DFT results

The (110) surface of tetragonal Pd2NiAu (P4/mmm, #123) (7.9 Å film) was studied in DFT-HSE06 (remark: doubtful: the cells may be in different spin or electronic states, so their differences needn't come from the stated change), where its work function Φ equals 4.83 eV.
Within optB88-vdW, the (101) surface of tetragonal Sc3Mo4 (I4/mmm, #139) (9.4 Å film) is found to have a work function Φ of 3.08 eV.
Within DFT-PBEsol, a (001) film of WMoIrAg (about 10 Å thick (on the ordered crystal's own axes), with Nb for the outermost Mo) is found to have a work function Φ of 3.77 eV.
Within r²SCAN+rVV10, a sheet of trigonal Co2NiTe6 (P-31m, #162) (1 layer) is found to have a work function Φ of 5.10 eV.
The (100) surface of tetragonal LaRu2Ge2 (I4/mmm, #139) (8.5 Å film) was studied in DFT-HSE06, where its work function Φ equals 4.09 eV.
A (100) film of Sc3SiSe (about 15 Å thick (on the ordered crystal's own axes), with Y for the outermost Sc) was studied in DFT-r2SCAN, where its work function Φ equals 2.83 eV.
The (010) surface of monoclinic Ba2Pt2In (C2/c, #15) (9.3 Å film) was studied in DFT-PBEsol, where its work function Φ equals 2.73 eV.
The (100) surface of La4In2O (I4/mmm) (4.9 Å film) was studied in DFT-HSE06, where its work function Φ equals 2.49 eV.